PBEsol ΔSCF on r2SCAN+rVV10 geometries run on SiO2(101) (α-cristobalite, single SiOH: 4.9 nm⁻²), N atom (in C6H19N3Sb; bonded to 2 C and Sb; accepting an H bond from O) of reacted Sb(NMe2)3 (turned into C6H19N3Sb (with H from the slab, on O)), surface coverage 0.61 nm⁻² (remark: not checked against measurements; other products may be lower; less sure, as electrons probably drifted into a level that the hole pulls down) finished: core-level N 1s binding-energy shift (relative to N bonded to 2 C and Sb in gaseous Sb(NMe2)3) = 0.75 eV